{"compound": "C18H8N4Te2", "space_group": "C2/m", "system": "+2% (001) biaxial strain", "method": "rVV10", "volume [Å³/atom]": 11.3}